| Crystal | Theory | Electronic density of states near the Fermi level (within about 0.2 eV) [states/eV per atom] | Direction-averaged Drude plasma frequency [eV] | Drude plasma frequency for light polarized in the basal plane [eV] | c-axis Drude plasma frequency [eV] | Orientationally averaged ρλ figure of merit [10⁻¹⁶ Ω m²] | (ρλ)_ab [10⁻¹⁶ Ω m²] |
|---|---|---|---|---|---|---|---|
| α-WC | PBEsol | 0.147 | 3.320 | 3.353 | 3.254 | 24.75 | 23.48 |